Calculated properties

1. RbLiWO4 in I-4, -2.4% [001] uniaxial strain: r2SCAN total energy per atom referenced to zero strain 0.840 meV per atom, tension-positive uniaxial stress -0.642 GPa
2. MgAl2Se4 in I-42m, under biaxial strain of +3% in the (001) plane: r2SCAN+D3(BJ) total energy per atom referenced to zero strain 11.20 meV per atom, average in-plane stress (σxx + σyy)/2 (tensile > 0) 2.316 GPa
3. CsI2 in C2/m, -1% biaxial strain in the (100) plane: PET-OMAD-S (machine-learned potential) total energy per atom referenced to zero strain 0.466 meV per atom, average in-plane stress (σxx + σyy)/2 (tensile > 0) -0.151 GPa
4. BaLa2Se3 in P-3m1, +2.4% shear strain between [11-20] and [0001]: PET-MAD-S 1.6 (machine-learned potential) total energy per atom referenced to zero strain 2.563 meV per atom, shear stress τ 1.093 GPa